According to RPBE//rev-vdW-DF2, the surface reaction Ti(CH3)Cl3* → Ti(CH3)Cl2* + Cl* on the silicon-terminated (111) face of C54-phase TiSi2 at an initial CH3 coverage of 8.8 per nm² (1.36 nm² cell) (remark: the barrier may be too high, as the path starts above the reactants' lowest state; the surface itself rearranges; the layer rearranges into a higher form than its reference, and a lower one may exist; may include a further rebuilding of the surface; it binds differently on the clean surface) has a transition-state energy relative to that on the clean surface, both referenced to the gas phase of 2.59 eV.
At the RPBE//rev-vdW-DF2 level, the reaction Rh(C2H4)2(acac)* → Rh(C2H4)(acac)* + C2H4* on Rh(211) precovered with 5.6 CH3 per nm² (1.78 nm² cell, acac: acetylacetonate) (remark: DFT didn't follow the whole path; it binds differently on the clean surface) shows a transition-state energy relative to that on the clean surface, both referenced to the gas phase of 2.95 eV.
At the RPBE//rev-vdW-DF2 level, Si2Cl6* dissociation into SiCl2SiCl3* and Cl* on Si-terminated NbSi2(10-12) with 13.7 preadsorbed F atoms per nm² (1.53 nm² cell) (remark: the surface itself rearranges; may include a further rebuilding of the surface; it binds differently on the clean surface) shows a transition-state energy relative to that on the clean surface, both referenced to the gas phase of 1.81 eV.
At the rev-vdW-DF2 level, the HCHO* → CH2* + O* step on the (0001) facet of Ru precovered with 1.3 DMBD per nm² (1.59 nm² cell, dmbd: 2,3-dimethylbutadiene) (remark: this method missed its lab check on clean surfaces' barriers; the clean surface's cell may differ in width) shows a transition-state energy relative to that on the clean surface, both referenced to the gas phase of 0.00 eV.
According to RPBE//rev-vdW-DF2, the reaction TaI5* → TaI4* + I* on Al-terminated Al3Ta(110) precovered with 3.6 CH3CH(CH2)CH3 per nm² (1.4 nm² cell) (remark: the layer rearranges into a higher form than its reference, and a lower one may exist; it binds differently on the clean surface) has a transition-state energy relative to that on the clean surface, both referenced to the gas phase of 2.36 eV.
According to optB88-vdW//rev-vdW-DF2, Ir(acac)3* → Ir(acac)2* + acac* on H-precovered Ir(211) (5.5 H/nm²) (1.82 nm² cell, acac: acetylacetonate) (remark: the same calculation in rev-vdW-DF2 missed its lab check on clean surfaces' barriers; DFT didn't follow the whole path; the clean surface's value is doubtful; it binds differently on the clean surface) has a transition-state energy relative to that on the clean surface, both referenced to the gas phase of 1.32 eV.
According to optB88-vdW//rev-vdW-DF2, the reaction Mo(CH2CHCH2)Cp(CO)2* + O* → Mo(CH2CHCH)Cp(CO)2* + OH* on Mo(110) precovered with 4.6 O per nm² (1.75 nm² cell) (remark: the same calculation in rev-vdW-DF2 missed its lab check on clean surfaces' barriers; the clean surface's cell may differ in width; it binds differently on the clean surface) has a transition-state energy relative to that on the clean surface, both referenced to the gas phase of 0.54 eV.
According to rev-vdW-DF2, W(CH3)6* → W(CH3)5* + CH3* on silicon-terminated tetragonal WSi2(112) with 14.5 preadsorbed Si atoms/nm² (1.24 nm² cell) (remark: this method missed its lab check on clean surfaces' barriers; the search may have missed a lower arrangement of the layer; it binds differently on the clean surface) has a transition-state energy relative to that on the clean surface, both referenced to the gas phase of 0.49 eV.